First-principles data

When K2DyNpO6 [Fm-3m] is calculated with r2SCAN (remark: 4f levels left out), the calculated bandgap is 1.41 eV.
We ran r2SCAN on hexagonal InGdO3 and found that its C11 is 222 GPa, its C12 is 115 GPa, its C13 is 115 GPa, its C33 is 260 GPa and its C44 is 68.8 GPa.
When orthorhombic BiSnSr4O [Cmcm] is calculated with r2SCAN+rVV10, the Sr-4d N(E_F) per eV per Sr atom is 0.24, the Sn-5s N(E_F) per eV per Sn atom is 0.013, the Sn-5p N(E_F) per eV per Sn atom is 2.04, the Bi-6s N(E_F) per eV per Bi atom is 0.003, the Bi-6p N(E_F) per eV per Bi atom is 0.40 and the O-2p N(E_F) per eV per O atom is 0.028.
We ran r2SCAN on tetragonal Cu3LiRb4F12 [I4/mmm] and found that its m_h (∥ ab) is 0.64 m0 and its c-axis hole effective mass is 4.6 m0.
We ran r2SCAN on tetragonal Al2ZnCu4V [P4/mmm] and found that its magnetic moment is 0.00 Bohr magnetons per atom.
When rhombohedral Ir9LaCa2 [R-3m] is calculated with r2SCAN, the spectral reflectance R(λ) at 450 nm is 64 %, the spectral reflectance R(λ) at 550 nm is 67 %, the spectral reflectance R(λ) at 633 nm is 68 % and the spectral reflectance R(λ) at 650 nm is 68 %.
When ZrV6Sn6 [P6/mmm] is calculated with r2SCAN, the main component V_zz of the EFG tensor at Zr is -1.62 ×10²¹ V/m², the (V_xx − V_yy)/V_zz at the Zr site is 0.57, the Zr quadrupolar coupling magnitude is 6.89 MHz, the highest ν_NQR(Zr) is 1.96 MHz, the main component V_zz of the EFG tensor at V is -5.57 ×10²¹ V/m² and the (V_xx − V_yy)/V_zz at the V site is 0.64.
When tetragonal Mo4Ta3Ti [P4/mmm] is calculated with r2SCAN, the volume per atom is 16.4 Å³/atom.
When orthorhombic HgS [Pmmn] is calculated with r2SCAN+rVV10, the C11 is 83.3 GPa, the C12 is 17.5 GPa, the C13 is 34.2 GPa, the C22 is 24.7 GPa, the C23 is 17.8 GPa and the C33 is 33.9 GPa.
When trigonal GaZnCuF6 [P-31c] is calculated with HSE06, the calculated smallest direct gap is 2.02 eV, the calculated band gap in the presence of spin-orbit coupling is 1.98 eV and the calculated direct gap E_g,dir with spin-orbit coupling included is 1.98 eV.
When triclinic C15H30O4 [P1] is calculated with r2SCAN+rVV10, the formation energy relative to the convex hull is 86 meV atom⁻¹, the energy of cohesion is 4.34 eV per atom and the density is 1.28 g/cc.
We ran r2SCAN on orthorhombic AlZn5Ag6 [Cmmm] and found that its spectral position of the reflectivity minimum is 610 nm and its reflectivity at the dip wavelength is 56 %.
We ran r2SCAN on monoclinic In2Sr8Ba [C2/m] and found that its C44 is 13.5 GPa, its C55 is 6.3 GPa, its C66 is 15.3 GPa, its C15 is -1.1 GPa, its C25 is 0.9 GPa and its C35 is 1.0 GPa.
We ran r2SCAN+rVV10 on orthorhombic MnZnBaTe3 [Cmcm] and found that its occupation n_5s per Te atom is 1.9, its occupied Te 5s band centre relative to the VBM is -10.88 eV, its occupation n_5p per Te atom is 5.1 and its occupied Te 5p band centre relative to the VBM is -2.33 eV.
We ran r2SCAN+rVV10 on AgRe2O8 [P-1] and found that its enthalpy of formation is -1.40 eV per atom.
When Nd3DyS6 [R-3] is calculated with HSE06 (remark: 4f levels left out), the calculated bandgap is 3.53 eV.
We ran r2SCAN shifted to the HSE06 gap on trigonal Ru2MgBaO8 [P-3] and found that its refractive index at 589 nm (E ⊥ c) is 2.20 and its n (E ∥ c, λ = 589 nm) is 2.13.
When trigonal YbAs2O6 [P-31m] is calculated with r2SCAN, the occupation n_4p per As atom is 1.2, the mean energy of the filled arsenic 4p states measured from the Fermi level is -9.51 eV, the occupation n_2p per O atom is 4.6 and the mean energy of the filled oxygen 2p states measured from the Fermi level is -6.70 eV.
We ran HSE06 on monoclinic C22H26CdN4O6 [C2] and found that its calculated smallest direct gap is 5.27 eV and its calculated band gap in the presence of spin-orbit coupling is 5.22 eV.
We ran r2SCAN + spin-orbit coupling on tetragonal Cd2BiNaO4 [I-4m2] and found that its valence-band spin splitting Δ_v is 0.00 meV, its energy separation of the spin-split conduction bands is 11 meV and its spin-splitting coefficient α for conduction electrons is 0.26 eV Å.
We ran r2SCAN on orthorhombic HgB4O7 [Pmn21] and found that its enthalpy of formation is -2.19 eV per atom.
When PtCuZnGa [F-43m] is calculated with r2SCAN, the occupation n_5d per Pt atom is 9.2, the mean energy of the filled platinum 5d states measured from the Fermi level is -3.98 eV, the occupation n_3d per Cu atom is 9.8, the mean energy of the filled copper 3d states measured from the Fermi level is -3.45 eV, the occupation n_3d per Zn atom is 10 and the mean energy of the filled zinc 3d states measured from the Fermi level is -7.89 eV.
We ran r2SCAN on Ca2TiNi3As4 [P-4m2] and found that its main component V_zz of the EFG tensor at Ca is 0.23 ×10²¹ V/m², its (V_xx − V_yy)/V_zz at the Ca site is 0.80, its Ca quadrupolar coupling magnitude is 0.228 MHz, its highest ν_NQR(Ca) is 0.045 MHz, its main component V_zz of the EFG tensor at Ti is 0.89 ×10²¹ V/m² and its (V_xx − V_yy)/V_zz at the Ti site is 0.00.
We ran r2SCAN on orthorhombic Ir2RhCo2Ca2B4 [Fmmm] and found that its N(E_F) is 0.42 per eV per atom.